Within r²SCAN+rVV10, Pb₂AcUS₆ (R3) is found to have a 6d orbital population per U atom (occupied states) of 2.6, a 5f orbital population per U atom (occupied states) of 2.8, a band center ε_5f − E_VBM of occupied U states of -0.82 eV, a 3p orbital population per S atom (occupied states) of 4.5 and a band center ε_3p − E_VBM of occupied S states of -1.92 eV.
C₇H₉N (Fdd2) was studied in r²SCAN+rVV10, where its 2p orbital population per C atom (occupied states) equals 2.9, its band center ε_2p − E_VBM of occupied C states equals -4.30 eV, its 1s orbital population per H atom (occupied states) equals 0.7, its band center ε_1s − E_VBM of occupied H states equals -4.91 eV, its 2p orbital population per N atom (occupied states) equals 3.6 and its band center ε_2p − E_VBM of occupied N states equals -2.85 eV.
Ca2Pt2Ga (C2/c) was studied in r²SCAN, where its 5d orbital population per Pt atom (occupied states) equals 9.2, its band center ε_5d − EF of occupied Pt states equals -3.30 eV, its 4s orbital population per Ga atom (occupied states) equals 1.5, its band center ε_4s − EF of occupied Ga states equals -6.41 eV, its 4p orbital population per Ga atom (occupied states) equals 2.7 and its band center ε_4p − EF of occupied Ga states equals -2.83 eV.
HgCrCl₃ (R-3) was studied in r²SCAN+U+rVV10, where its 5d orbital population per Hg atom (occupied states) equals 10, its band center ε_5d − EF of occupied Hg states equals -5.63 eV, its 3d orbital population per Cr atom (occupied states) equals 4.4, its band center ε_3d − EF of occupied Cr states equals -4.76 eV, its 3p orbital population per Cl atom (occupied states) equals 5.4 and its band center ε_3p − EF of occupied Cl states equals -4.99 eV.
C₆H₁₀INO₂ (P-1) was studied in r²SCAN+rVV10, where its 2p orbital population per C atom (occupied states) equals 2.7, its band center ε_2p − E_VBM of occupied C states equals -4.73 eV, its 1s orbital population per H atom (occupied states) equals 0.7, its band center ε_1s − E_VBM of occupied H states equals -4.95 eV, its 2p orbital population per O atom (occupied states) equals 4.5 and its band center ε_2p − E_VBM of occupied O states equals -3.41 eV.
Within r²SCAN, YMn₂GeN (Cmcm) is found to have a 4p orbital population per Ge atom (occupied states) of 3.4, a band center ε_4p − EF of occupied Ge states of -3.51 eV, a 2p orbital population per N atom (occupied states) of 4.3 and a band center ε_2p − EF of occupied N states of -4.68 eV.
Within r²SCAN, Hf₃Ti₂Ga₃ (P6₃/mcm) is found to have a 5d orbital population per Hf atom (occupied states) of 3.0, a band center ε_5d − EF of occupied Hf states of -1.57 eV, a 3d orbital population per Ti atom (occupied states) of 2.8, a band center ε_3d − EF of occupied Ti states of -1.22 eV, a 4s orbital population per Ga atom (occupied states) of 1.1 and a band center ε_4s − EF of occupied Ga states of -6.49 eV.
Within r²SCAN, La₃RuSi₂ (Pnma) is found to have a 5d orbital population per La atom (occupied states) of 2.1, a band center ε_5d − EF of occupied La states of -1.88 eV, a 4f orbital population per La atom (occupied states) of 0.2, a band center ε_4f − EF of occupied La states of -1.32 eV, a 4d orbital population per Ru atom (occupied states) of 7.4 and a band center ε_4d − EF of occupied Ru states of -2.09 eV.
Within r²SCAN, Ti₂RhZn (P4/mmm) is found to have a 3d orbital population per Ti atom (occupied states) of 3.0, a band center ε_3d − EF of occupied Ti states of -2.08 eV, a 4d orbital population per Rh atom (occupied states) of 8.3, a band center ε_4d − EF of occupied Rh states of -3.44 eV, a 3d orbital population per Zn atom (occupied states) of 9.9 and a band center ε_3d − EF of occupied Zn states of -7.58 eV.
Mg₂Ir₅InB₂ (P4/mbm) was studied in r²SCAN, where its 2p orbital population per B atom (occupied states) equals 2.6 and its band center ε_2p − EF of occupied B states equals -5.20 eV.
BaAu2In (Pnma) was studied in r²SCAN, where its 5p orbital population per In atom (occupied states) equals 2.6 and its band center ε_5p − EF of occupied In states equals -2.72 eV.
NbCo (Cmcm) was studied in r²SCAN, where its 4d orbital population per Nb atom (occupied states) equals 4.3, its band center ε_4d − EF of occupied Nb states equals -2.77 eV, its 3d orbital population per Co atom (occupied states) equals 7.8 and its band center ε_3d − EF of occupied Co states equals -2.52 eV.
La₂NiRh₃As₄ (P-4m2) was studied in r²SCAN, where its 4d orbital population per Rh atom (occupied states) equals 8.3, its band center ε_4d − EF of occupied Rh states equals -2.87 eV, its 4s orbital population per As atom (occupied states) equals 1.5, its band center ε_4s − EF of occupied As states equals -11.76 eV, its 4p orbital population per As atom (occupied states) equals 3.5 and its band center ε_4p − EF of occupied As states equals -4.09 eV.
RbMnZrF₇ (Cmcm) was studied in r²SCAN+U, where its 4p orbital population per Rb atom (occupied states) equals 6.0, its band center ε_4p − E_VBM of occupied Rb states equals -8.65 eV, its 3d orbital population per Mn atom (occupied states) equals 5.1, its band center ε_3d − E_VBM of occupied Mn states equals -1.23 eV, its 4d orbital population per Zr atom (occupied states) equals 1.5 and its band center ε_4d − E_VBM of occupied Zr states equals -4.91 eV.
Within r²SCAN+U, BaGd2CuO5 (Pnma) is found to have a 3d orbital population per Cu atom (occupied states) of 9.2, a band center ε_3d − E_VBM of occupied Cu states of -3.58 eV, a 2p orbital population per O atom (occupied states) of 5.0 and a band center ε_2p − E_VBM of occupied O states of -1.99 eV.
Within r²SCAN+rVV10, LaYTe₃ (Cmcm) is found to have a 5d orbital population per La atom (occupied states) of 1.9, a 4f orbital population per La atom (occupied states) of 0.2, a band center ε_4f − E_VBM of occupied La states of -1.70 eV, a 4d orbital population per Y atom (occupied states) of 1.9, a 5s orbital population per Te atom (occupied states) of 1.7 and a band center ε_5s − E_VBM of occupied Te states of -10.76 eV.